DFT results

With GW (G0W0@PBE), we obtain for 3C-SiC (space group F4̄3m) (biaxial ε_∥ = +3%, (110) plane) a calculated bandgap of 1.86 eV. In experiments on unstrained SiC (β, sphalerite, F-43m), the band gap is 2.3 eV (298 K). Calculations on alpha-AlPO₄ with DFT (LDA) (remark: doubtful) yield a hole effective mass (harmonic mean over directions) of 3.655 m_e. Calculations on Co₄NaKSe₄ (space group C2/m) with SevenNet-l3i5 (machine-learned potential) yield a mean atomic volume of 19.3 Å³ per atom. Calculations on GeSiO4 (space group Cmmm) (at 1.5 GPa) with mBJ yield a calculated bandgap of 4.90 eV. Calculations on In₄Te₂SeS (space group Fmm2) with DFT-PBEsol yield a mean atomic volume of 28.3 Å³ per atom. With MACE-MPA-0 (machine-learned potential), we obtain for Y₂PTe₂S (space group P3̄m1) an enthalpy of formation of -0.92 eV atom⁻¹. Calculations on Co₄Ca₄Si₃ (space group C2/c) with DFT-PBE yield a magnetization M of 0.00 μB/atom. With DFT-r2SCAN, we obtain for SnO₂ (space group I4̄2d) (remark: doubtful: it includes the strain energy of another functional's geometry) an enthalpy of formation of -1.43 eV atom⁻¹. When SnO2 (tetragonal, P42/mnm) is measured, the formation enthalpy is -580.7 kJ/mol, or -2.006 eV/atom (298 K).